DFT results

4H-carborundum (P6₃mc), titanium–gallium complex (TiSi–GaSi), 4H polytype, charge 0, spin 1/2, on the hexagonal site of Si and the quasi-cubic site of Si, about Cs symmetry, nucleus: Si with 4 C at 1.88 to 1.90 Å, 1.88 Å from the atom with the most spin, mean of 2 alike; HSE06 (remark: probably depends on the cell's size; rough, as it's sensitive to the k-mesh; the isotropic part lacks core polarization); ²⁹Si isotropic hyperfine coupling constant: 21.2 MHz; anisotropic ²⁹Si hyperfine constant b (A∥ = a + 2b): -3.07 MHz